Computed values

crystal; theory; remark; thermochemical threshold energy at 0 K [eV]
gas-phase dissociative electron attachment e⁻ + ZnMe(OtBu) → Zn(OtBu)⁻ + CH3; B2GP-PLYP-D3(BJ)//ωB97X-D3(BJ); not checked against measurements; 1.52
the gas-phase ion-pair formation e⁻ + TaEtCl3 → TaEtCl2⁺ (rearranged) + Cl⁻ + e⁻; r²SCAN-D4//ωB97X-D3(BJ); not checked against measurements; 7.71
the gas-phase dissociative ionization e⁻ + MoCl2Br2 → MoCl2Br⁺ + Br + 2 e⁻; ωB97M-V//ωB97X-D3(BJ); not checked against measurements; 11.63
gas-phase dissociative electron attachment e⁻ + AlMe(NMe2)2 → Al(NMe2)2 + CH3⁻; PBE0-D3(BJ)//ωB97X-D3(BJ); not checked against measurements; 3.53
the gas-phase dissociative ionization e⁻ + GaMe2(NMe2) → GaMe(NMe2)⁺ + CH3 + 2 e⁻; PBE0-D3(BJ)//ωB97X-D3(BJ); not checked against measurements; 9.28
electron-induced dipolar dissociation of gaseous BFBr2 into F⁻ and BBr2⁺; PBE0-D3(BJ)//ωB97X-D3(BJ); not checked against measurements; 10.83
gas-phase dissociative electron attachment e⁻ + Zn(NHMe)2 → Zn(NHMe) + NHMe⁻; B2GP-PLYP-D3(BJ)//ωB97X-D3(BJ); not checked against measurements; 2.89
gas-phase dissociative ionization e⁻ + ZrCl2(NMe2) → ZrCl(NMe2) + Cl⁺ + 2 e⁻; ωB97M-V//ωB97X-D3(BJ); "not checked against measurements; a ground state's spin is unsure"; 18.48